Simulation summary

[r²SCAN ΔSCF on r²SCAN+rVV10 geometries] HfO2(-111) (monoclinic, hydroxylated, 2.3 terminal OH + 2.3 bridging OH + 2.3 H2O per nm²), C atom (bonded to O and 2 C) of intact adsorbed hexafluoroacetylacetone (enol), coverage 0.76 per nm² (remark: not checked against measurements; at best metastable, as a reacted form is lower; a bond of the surface opens): C 1s ΔBE (ref. C in gas-phase hfacH, bonded to O and 2 C, bonds to non-H atoms 1.23, 1.43 and 1.54 Å) = -2.55 eV, initial-state part of the C 1s shift (relative to C bonded to O and 2 C in gaseous Hhfac, 1.23, 1.43 and 1.54 Å from its heavy neighbours) = -1.14 eV, final-state (screening) part of the C 1s shift (relative to C bonded to O and 2 C in gaseous Hhfac, 1.23, 1.43 and 1.54 Å from its heavy neighbours) = -1.41 eV
[RPBE on r²SCAN+rVV10 geometries] a shorted capacitor of polar (Pca21) ZrO2 (001) between Mo(110) electrodes, 8 cation planes thick, bcc Mo strained to fit the film, abrupt single-domain model, polarization counted from cubic fluorite, with 1 O added for each outermost cation at its top interface, at the bottom electrode (remark: the same calculation in r2SCAN+rVV10 missed its lab check; includes any change in the interface's bonding): Φn(P away from electrode) − Φn(P toward electrode) = 0.00 eV
[DFT-HSE06] theta-Al2O3 in C2/m, Ga on Al's site next to a vacancy of Al, charge -2, spin 1/2, on the Al site with 4 O at a mean 1.77 Å and the Al site with 4 O at a mean 1.77 Å, about C1 symmetry, nucleus: Al with 6 O at 1.84 to 1.97 Å, part of the defect, 3.54 Å from the atom with the most spin (remark: the isotropic part lacks core polarization): principal ²⁷Al hyperfine coupling of smallest magnitude = 0.56 MHz, intermediate-magnitude principal component of A(²⁷Al) = -0.76 MHz, ²⁷Al principal hyperfine constant Aii (largest in magnitude) = -0.78 MHz
[RPBE//rev-vdW-DF2] surface reaction Me-amd(ads) + CH3OH(ads) → HMe-amd(ads) + CH3O(ads) on Co(0001), HMe-amd: N,N'-dimethylacetamidine, Me-amd: N,N'-dimethylacetamidinate: activation barrier from reactants adsorbed at infinite separation = 0.34 eV
[DFT-PBEsol] a 2-atom Nb cluster on bare Ge(100), with buckled dimers (p(2×2)), lowest form found, unreacted with the surface (remark: the same calculation in r2SCAN+rVV10 missed its lab check; may include a change of the surface itself; rests on an intact structure that is metastable against reacting with the surface; the program warned about an electronic state): E_bind per atom, free-atom reference (positive = stable) = 6.36 eV
[HSE06 on r²SCAN geometries] a-Ga-Zn-O (cation ratio Ga:Zn = 1:1), O atom (bonded to 1 Ga and 2 Zn; 3.11 Å from the defect) at an O vacancy holding one H (charge +1; as H on metal; the missing O was bonded to 1 Ga and 2 Zn; nearest metals Ga at 1.7 Å, Zn at 2.0 Å, Zn at 2.2 Å, Zn at 2.9 Å and Zn at 3.8 Å) (remark: such values missed their lab check; a learned potential made the glass): ¹⁷O quadrupole coupling C_Q (eQV_zz/h) = 3.74 MHz
[r²SCAN ΔSCF on r²SCAN+rVV10 geometries] hydroxylated wurtzite ZnO(0001) (5.6 bridging OH/nm²), surface Zn atom (bonded to 4 O; 1.3 Å below the adsorbate-free surface's top heavy atom) beside the adsorbed product of the step OH* + H2O2 → OOH* + H2O, coverage 0.92 per nm² (remark: the slab has an unscreened polarization field; the slab's own field lowers the top's lines by roughly 0.2 eV against the substrate's; its calibration, in a metal, may not carry over; the product may have lower forms): Zn 2p3/2 core-level binding energy (CLBE, from the surface's pre-adsorption vacuum level, aligned to one measured peak) = 1024.75 eV
[RPBE on r²SCAN geometries] Ti2CN in #141, V(Ti)-mediated Y(Ti) diffusion, an ordered alloy (remark: the same calculation in r2SCAN missed its lab check): activation energy of diffusion at a fixed vacancy concentration = 3.94 eV
[DFT-r2SCAN] Ag on the Al site at the Σ3 (111)[1-10] symmetric tilt grain boundary of CsCl-type NiAl, 1.76 solute atoms per nm²: shortest Ag–Ni interatomic distance = 2.69 angstrom, shortest Ag–Al interatomic distance = 2.89 angstrom, Bader charge of the Ag solute = -0.34 e, extra boundary-normal displacement of the grains compared with the clean boundary (positive = expansion) = 0.02 angstrom
[DFT-r2SCAN] amorphous In-Ga-Zn oxide (In:Ga:Zn = 5:1:3), In atom (bonded to 5 O; 3.27 Å from the defect) at interstitial H (charge -1; as a hydroxyl; nearest metals In at 2.3 Å, Zn at 2.5 Å, In at 2.5 Å, In at 2.7 Å and Zn at 3.0 Å) (remark: such values missed their lab check, which had only other elements; a learned potential made the glass; metals trap two of the electrons, and in HSE06 such forms are almost never as stable as charge +1; includes a lasting rearrangement of the glass): ¹¹⁵In NMR quadrupolar coupling parameter C_Q = -200 MHz, quadrupolar asymmetry = 0.66
[DFT-r2SCAN] SiC in F-43m, interstitial F at the Si core of the 90° Shockley partial, Burgers vector 1/6⟨112⟩, line along ⟨110⟩, glide plane (111), core structure: glide set, with the double-period reconstruction, one defect per 12.3 Å of line (remark: this method missed its lab check in Si): dislocation binding energy for a Fermi level 0.52 eV above the valence band maximum, positive if attractive = 4.25 eV, dislocation binding energy for a Fermi level 1.72 eV above the valence band maximum, positive if attractive = 2.36 eV
[HSE06 on r²SCAN geometries] amorphous multicomponent oxide with In, Ga and Zn cations in a mole ratio of 5:1:6, Ga atom (neighbours O at 1.81, 1.89 and 1.89 Å; H at 1.62 Å; nearest metal In at 3.04 Å; 1.62 Å from the defect) at an O vacancy holding one H (charge 0; as H on metal; the missing O was bonded to 1 In, 1 Ga and 1 Zn; nearest metals Ga at 2.0 Å, In at 2.1 Å, Zn at 2.5 Å, Zn at 3.3 Å and Zn at 3.7 Å) (remark: not checked against measurements; a learned potential made the glass; it may ionize in a larger cell; this method's Ga and In couplings were 30 to 70% too small in two measured radicals; the isotropic part lacks core polarization; this form is never the stable one in HSE06): isotropic ⁶⁹Ga hyperfine interaction A_iso = 172 MHz, smallest-magnitude principal value of the ⁶⁹Ga hyperfine tensor = 158 MHz, ⁶⁹Ga hyperfine tensor eigenvalue of second-largest magnitude = 160 MHz, principal ⁶⁹Ga hyperfine coupling constant of largest magnitude = 196 MHz
[DFT-r2SCAN] Si in Fd-3m, Cd on Si's site at the 90° Shockley partial, Burgers vector 1/6⟨112⟩, line along ⟨110⟩, glide plane (111), core structure: glide set, with the double-period reconstruction, one defect per 15.4 Å of line (remark: this method missed its lab check): dislocation binding energy for a Fermi level 0.07 eV above the valence band maximum, positive if attractive = 1.15 eV, dislocation binding energy for a Fermi level 0.59 eV above the valence band maximum, positive if attractive = 0.94 eV
[ωB97M-V/SMD//B3LYP-D4] aqueous cleavage of the Si-H bond in SiH2(NH2)-H (cluster model of H-rich nitride or polysilazane) by HF2⁻, 3 further explicit waters, etchant at 1 mol/L, associative path (remark: this method missed its lab check): ΔG(isolated reactants → IM3) at 25 °C (bond broken and new group on the center in IM3) = 18.5 kJ mol⁻¹, Gibbs free energy of the fourth transition state (H transfer) relative to the separated reactants at 25 °C = 33.5 kJ mol⁻¹, ΔG of the product complex vs. separated reactants (25 °C) = -85.2 kJ mol⁻¹
[RPBE//rev-vdW-DF2] reaction MoCp(CO)2(NO)* + O* → Mo(CO)2(NO)* + cyclo[CH(O)CHCHCHCH]* on Mo(321) precovered with 10.8 O per nm², 1.67 nm² cell (remark: the surface itself rearranges; the layer rearranges into a higher form than its reference, and a lower one may exist; only an estimate, as no saddle converged): activation barrier from reactants adsorbed at infinite separation = 5.19 eV
[RPBE on rescaled PBEsol geometries] Cu in #225, zinc impurity atom on the (100) facet, unreconstructed, with the step along [011], on the vicinal (9 -1 1) surface with terraces 11.4 Å wide, one Zn per 7.6 Å of step, relative to Zn in place of a top-layer Cu atom in the terrace's middle (remark: not checked against measurements): E_site (solute replacing Cu at the step edge) = -0.01 eV, substitutional site energy at a surface-layer Cu position at the step bottom = 0.09 eV, energy of the adatom site at the step, with the extra Cu atom at its bulk chemical potential = 0.11 eV, terrace adatom site energy E_site (bulk reference for the extra host Cu atom) = 0.43 eV